DFT results

formula; space group; case; method; remark; result; expt.
Zr4HfSiN2; P-6m2; -1.2% (0001) biaxial strain; mBEEF; -; density of states within about 0.2 eV of the Fermi energy 0.555 states/eV per atom; -
LiMnAs; P4/nmm; -; HSE06; "not the ground state; doubtful: it includes the strain energy of another functional's geometry"; formation energy -0.25 eV per atom; -
MoPt2S6; C2/m; cell parameters taken from MoPt2Se6; r²SCAN+rVV10; -; "mean nearest-neighbor separation 2.436 Å; mean S-site bond distance (CN = 3) 2.457 Å"; -
ordered PbHgS1.5Te0.5; Pmmm; -; SevenNet-l3i5 (machine-learned potential); -; formation energy -0.24 eV per atom; -
NbMoSnC; P-3m1; -; HSE06; -; theoretical energy gap 0.00 eV; -
ordered SrAgP0.5Sb0.5; P-6m2; +4.5% (10-10) biaxial strain; HSE06; -; "strain energy 27.51 meV atom⁻¹; average of the two in-plane principal stresses (tension taken as positive) 3.457 GPa"; -
Ca2MgPt4Ge3; P-4m2; -; r2SCAN; -; formation energy -0.88 eV per atom; -
MgGe2O5; Cmcm; -; rigid-ion Morse (force field); -; bulk modulus 182 GPa; -
PbFeC2O6; R-3m; -; r2SCAN; -; average volume per atom 11.9 Å³ per atom; -
FeIn2S4 (iron indium sulfide); I-4; -; PBEsol; -; formation energy -0.45 eV per atom; -
MgNi6Ga; P4/mmm; -; PBEsol+DMFT; -; "largest long-lived d-shell local moment in the paramagnetic state 0.229 Bohr magnetons; max. instantaneous d moment 1.014 Bohr magnetons; quasiparticle mass enhancement 1.857"; -
InCrBF6; P1; 120° magnetic spiral; HSE06; -; magnetic moment per atom 0.00 μB/atom; -
NaAlSe2; I-42d; -; PBEsol; -; formation energy -1.01 eV per atom; -
Hf2FeN; R3m; -; HSE06; -; magnetic moment per atom 0.36 μB/atom; -
ordered CuZn0.5Cd0.5GaS3; P1; -; PET-OMAD-S (machine-learned potential); -; average volume per atom 19.4 Å³ per atom; -
CrAlF6; P4/mmm; 120° magnetic spiral; PBEsol; -; mean nearest-neighbor separation 1.823 Å; -
ordered In0.5Al0.5P0.5As0.5; P3m1; -; HSE06; -; theoretical energy gap 1.62 eV; -
NbPt2Se4STe; Cm; -; r2SCAN; -; mean Nb-site bond distance (CN = 8) 2.766 Å; -
KBe2BO3F2; R32; relaxed from the R32 structure; rSCAN; doubtful: it includes the strain energy of another functional's geometry; formation energy -3.09 eV per atom; -
C6H8N8S8; C2/m; under 3 GPa pressure; r²SCAN+D3(BJ); -; "crystallographic density D_x 2.104 g/cm^3; mean nearest-neighbor separation 1.343 Å; average distance from the S site to the atoms in its nearest-neighbour shell 1.703 Å"; -
Mn3CuPtNi7; Pmmm; -; BEEF-vdW; -; average volume per atom 12.2 Å³ per atom; -
BaLaNO; R3m; -2.4% (0001) biaxial strain; PBEsol; -; "orientationally averaged effective hole mass (harmonic average) 1.028 m0; strain energy 13.58 meV atom⁻¹; average of the two in-plane principal stresses (tension taken as positive) -4.674 GPa"; -
Ti4IrNi3; R-3m; +1.6% (0001) biaxial strain; HSE03; -; theoretical energy gap 0.00 eV; -
fluorite-type platinum dialuminide; Fm-3m; +1% [111] uniaxial strain; LAK; -; theoretical energy gap 0.00 eV; unstrained PtAl2 (Fm-3m): band gap = 0 eV (a metal, no gap)